{"compound": "a-SiO2 (4.1 F/nm²)", "system": "C atom (in CH3; bonded to 3 H, and to Si of the surface) of reacted AlMe2Cl (split into CH3AlCl (on O) and CH3 (on Si)), θ = 0.69 nm⁻²", "method": "r2SCAN+rVV10", "remark": "one small patch, and a learned potential made the glass; the surface is metastable, as it has a lower form; other products may be lower", "d_C-H [Å]": 1.09, "length of the C-Si bond to the substrate [Å]": 1.82, "height above the topmost non-hydrogen atom of the adsorbate-free surface [Å]": 0.3}
{"compound": "Cl2 on Si0.5Ge0.5(100)-(2×1):Cl, one Cl on every dimer atom", "system": "molecularly adsorbed at 0.82 per nm²", "method": "RPBE-D3//r2SCAN+rVV10", "remark": "not checked against measurements; one random arrangement of the alloy; at best metastable, as a reacted form is lower in r2SCAN+rVV10", "adsorption energy E_ads (negative = exothermic) [eV]": -0.14}
{"compound": "free-standing (111) slab of polar orthorhombic (Pca21) ZrO2 with 5 cation layers", "system": "ε_biaxial = +3%, 1 OH⁻(ads) on P+ and 1 H⁺(ads) on P− per cell of area 49 Å², polar axis ∥ [001]", "method": "r2SCAN+rVV10", "remark": "not checked against measurements", "mid-film polar off-centering as a proportion of bulk, measured along the bulk off-centering direction [%]": 113, "in-plane polar displacement of cations relative to anions at the film centre (magnitude) [Å]": 0.221, "mid-film polar displacement δz (cations relative to anions, z toward the positive face) [Å]": 0.162}
{"compound": "gaseous Ag(PF3)", "system": "name: (trifluorophosphine)silver", "method": "CCSD(T)//ωB97X-D3(BJ)", "remark": "not checked against measurements", "IP_vert [eV]": 7.05, "adiabatic IP [eV]": 6.44, "vertical first electron affinity [eV]": 1.31, "AEA [eV]": 1.59, "anion VDE [eV]": 1.73}
{"compound": "cubic nickel (Ni)", "space_group": "No. 225", "system": "substitutional Ag (Ni site) at the 1/2⟨110⟩ dislocation of edge character, dislocation with b = 1/2⟨110⟩ lying along ⟨112⟩ in the (111) slip plane, defect–image distance 8.7 Å along the line", "method": "RPBE", "remark": "the same calculation in r2SCAN missed its lab check", "binding energy to the dislocation (positive = attractive) [eV]": 0.48}
{"compound": "CH2NH adsorbed on Si-terminated ZrSi2(021) (axes c < a < b)", "method": "optB88-vdW//rev-vdW-DF2", "remark": "the same calculation in rev-vdW-DF2 missed its lab check", "E_ads (negative if bound) [eV]": -1.91, "ΔE_form with CH4, NH3 and H2 gases as the energy reference [eV]": 0.44}
{"compound": "zinc-blende GaAs", "space_group": "F-43m", "system": "interstitial Ag, with the pure elements as reservoirs", "method": "r2SCAN with HSE06 band edges", "remark": "a lower state may be missing; not checked against measurements", "formation energy ΔEf with the Fermi level at the center of the bandgap [eV]": 2.15, "stable charge state q at midgap EF [e]": 1}
{"compound": "Ir(111), with a quarter layer of O in fcc hollows (2×2)", "system": "C atom (in C4F5; bonded to F and 2 C, and to Ir of the surface; one of 2 alike) of reacted hexafluorobutadiene (split into F (on Ir) and C4F5 (on Ir and O)), coverage 0.98 per nm²", "method": "PBEsol ΔSCF on r2SCAN+rVV10 geometries", "remark": "not checked against measurements; other products may be lower", "core-level C 1s binding-energy shift (relative to C bonded to 2 C and F in gaseous C4F6, after adding the adsorbate-free surface's work function) [eV]": -2.57}
{"compound": "amorphous Ga-Zn-O with Ga:Zn = 1:1", "system": "metal atom (of those within 4 Å) whose 1s level changes most at interstitial H (charge +1)", "method": "r2SCAN ΔSCF", "remark": "not checked against measurements; a learned potential made the glass; some sites include a lasting rearrangement of the glass", "1σ spread of the Ga 2p core-level binding-energy shift over 5 sites where that atom is Ga [eV]": 0.26}
{"compound": "aqueous Si-Si bond oxidation with H2O2 as the oxidant in the SiH2(OH)-Si(GeH3)3 cluster used to model SiGe", "system": "multistep oxidation in 1 M etchant with 3 extra explicit solvent waters", "method": "ωB97M-V/SMD//B3LYP-D4", "remark": "this method missed its lab check", "Gibbs free energy of association of the separated reactants into the reactant complex at 25 °C [kJ mol⁻¹]": 21.8, "Gibbs free energy of the first intermediate (adduct) relative to the separated reactants at 25 °C [kJ mol⁻¹]": 83.8, "G_rel of intermediate 2 (adduct, 25 °C, reference: reactants at infinite separation) [kJ mol⁻¹]": 38.6, "Gibbs energy of the third transition state relative to the separated reactants (Si-O forms, Si-Si breaks, O-O breaks and 2 H transfers, 25 °C) [kJ/mol]": 97.7, "G(product complex) − G(separated reactants) at 25 °C [kJ mol⁻¹]": -483.5}
{"compound": "breaking of the Si-O bond in a cluster model of SiO2, Si(OH)3-OSiH3, on reaction with HF2⁻ in the aqueous phase", "system": "no further explicit waters, etchant at 1 mol/L, associative path", "method": "ωB97M-V/SMD//B3LYP-D4", "remark": "this method missed its lab check; with so few waters the separated reactants lie too high, so the etchant seems too reactive", "contribution of the gas-phase electronic energy to Δ‡G at T = 25 °C [kJ mol⁻¹]": 29.6, "continuum solvation contribution to ΔG‡ at 25 °C [kJ mol⁻¹]": -2.9, "zero-point energy contribution to the Gibbs free energy of activation at 25 °C [kJ mol⁻¹]": 1.2, "thermal enthalpy contribution to the Gibbs free energy of activation at 25 °C [kJ mol⁻¹]": -3.3, "entropy correction (-TΔS) to the Gibbs activation energy at 25 °C [kJ mol⁻¹]": 11.1}
{"compound": "the gas-phase ion-pair formation e⁻ + La(SiH3)Cl2 → La(SiH3)Cl⁺ + Cl⁻ + e⁻", "method": "r2SCAN-D4//ωB97X-D3(BJ)", "remark": "not checked against measurements", "thermodynamic threshold (T = 0 K) [eV]": 7.47}